| Compound | Space group | System | Functional | Remark | Highest zone-center phonon frequency [cm-1] |
|---|---|---|---|---|---|
| CdPtSn₂O₆ | Cmmm, No. 65 | +1.5% uniaxial strain along [001], other dimensions held | MACE-MPA-0 (machine-learned potential) | without LO-TO splitting | 618 |
| Al₄NP₂As | R3m, No. 160 | - | DFT (LDA) | without LO-TO splitting | 689 |